Q: What does r2SCAN+rVV10 give for an isolated ZnO(110) slab of 12 cation planes built from the B1 (Fm-3m) phase (without adsorbed species) (remark: not checked against measurements)?
A: The interlayer spacing between cation layers 1 and 2 (numbered from the surface, averaged over both faces) is 1.290 angstrom, the interlayer spacing between cation layers 2 and 3 (numbered from the surface, averaged over both faces) is 1.638 angstrom, the interlayer spacing between cation layers 3 and 4 (numbered from the surface, averaged over both faces) is 1.451 angstrom, the interlayer spacing between cation layers 4 and 5 (numbered from the surface, averaged over both faces) is 1.536 angstrom, the interlayer spacing between cation layers 5 and 6 (numbered from the surface, averaged over both faces) is 1.490 angstrom and the interlayer spacing between cation layers 6 and 7 (numbered from the surface, averaged over both faces) is 1.519 angstrom.

Task: estimate the r2SCAN+rVV10 result for a slab model of the orthorhombic Pca21 ZrO2 (100) surface (free-standing, 6 cation layers) (polar axis: c, adsorbed H2O: 1 per face, cell area: 26 Å²) (remark: not checked against measurements).
Answer: interlayer spacing between cation layers 1 and 2 (numbered from the surface, averaged over both faces) 2.639 angstrom, interlayer spacing between cation layers 2 and 3 (numbered from the surface, averaged over both faces) 2.646 angstrom and interlayer spacing between cation layers 3 and 4 (numbered from the surface, averaged over both faces) 2.643 angstrom

Task: estimate the r2SCAN+rVV10 result for a freestanding (001)-oriented tetragonal Hf0.5Zr0.5O2 (P42/nmc) thin film with a thickness of 8 cation layers (indexed on a 3.6 × 3.6 × 5.2 Å cell, Hf and Zr in alternate planes, in-plane lattice relaxed, with areas as cut, bare) (remark: not checked against measurements; the film left that phase as it relaxed, and what it became depends on the search).
Answer: interlayer spacing between cation layers 1 and 2 (numbered from the surface, averaged over both faces) 2.458 angstrom, interlayer spacing between cation layers 2 and 3 (numbered from the surface, averaged over both faces) 2.730 angstrom, interlayer spacing between cation layers 3 and 4 (numbered from the surface, averaged over both faces) 2.439 angstrom and interlayer spacing between cation layers 4 and 5 (numbered from the surface, averaged over both faces) 2.720 angstrom

Task: estimate the r2SCAN+rVV10 result for a vacuum-separated HfO2 (111) slab containing 3 cation planes and constructed from the nonpolar orthorhombic structure (space group Pbcn) (indexed with a = 4.9 Å, b = 5.7 Å, c = 5.2 Å, no adsorbates) (remark: not checked against measurements; it may have no barrier to the lower form; only metastable).
Answer: interlayer spacing between cation layers 1 and 2 (numbered from the surface, averaged over both faces) 3.016 angstrom

Task: estimate the r2SCAN+rVV10 result for a wurtzite GaN (11-20) slab model (space group P63mc, 10 cation layers, no substrate) (adsorbate density 4 H2O/29 Å² on each face) (remark: not checked against measurements).
Answer: interlayer spacing between cation layers 1 and 2 (numbered from the surface, averaged over both faces) 2.346 angstrom, interlayer spacing between cation layers 2 and 3 (numbered from the surface, averaged over both faces) 1.591 angstrom, interlayer spacing between cation layers 3 and 4 (numbered from the surface, averaged over both faces) 1.593 angstrom, interlayer spacing between cation layers 4 and 5 (numbered from the surface, averaged over both faces) 1.588 angstrom and interlayer spacing between cation layers 5 and 6 (numbered from the surface, averaged over both faces) 1.593 angstrom

Task: estimate the r2SCAN+rVV10 result for a wurtzite AlN (11-20) slab model (space group P63mc, 10 cation layers, no substrate) (+2% equibiaxial strain, adsorbate-free) (remark: not checked against measurements).
Answer: interlayer spacing between cation layers 1 and 2 (numbered from the surface, averaged over both faces) 1.277 angstrom, interlayer spacing between cation layers 2 and 3 (numbered from the surface, averaged over both faces) 1.602 angstrom, interlayer spacing between cation layers 3 and 4 (numbered from the surface, averaged over both faces) 1.518 angstrom, interlayer spacing between cation layers 4 and 5 (numbered from the surface, averaged over both faces) 1.540 angstrom and interlayer spacing between cation layers 5 and 6 (numbered from the surface, averaged over both faces) 1.531 angstrom

Task: estimate the r2SCAN+rVV10 result for a freestanding (100)-oriented rutile SnO2 (P42/mnm) film 6 cation layers thick ((2×1) surface cell, 2 × (O → NH) substitution per face per 30 Å²) (remark: not checked against measurements; sensitive to the arrangement of H).
Answer: separation of cation layers 1 and 2 (layer 1 at the face with the higher vacuum level) 2.410 angstrom, separation of cation layers 2 and 3 (layer 1 at the face with the higher vacuum level) 2.379 angstrom, separation of cation layers 3 and 4 (layer 1 at the face with the higher vacuum level) 2.379 angstrom, separation of cation layers 4 and 5 (layer 1 at the face with the higher vacuum level) 2.381 angstrom and separation of cation layers 5 and 6 (layer 1 at the face with the higher vacuum level) 2.322 angstrom

Task: estimate the r2SCAN+rVV10 result for a freestanding (110)-oriented rutile GeO2 (P42/mnm) film 4 cation layers thick (+2% equibiaxial strain, adsorbate-free) (remark: not checked against measurements).
Answer: interlayer spacing between cation layers 1 and 2 (numbered from the surface, averaged over both faces) 3.126 angstrom and interlayer spacing between cation layers 2 and 3 (numbered from the surface, averaged over both faces) 3.101 angstrom